Calculated properties

| formula | space group | method | magnetic moment [Bohr magnetons per atom] |
|---|---|---|---|
| TlYSe2 | R-3m | HSE06 | 0.0 |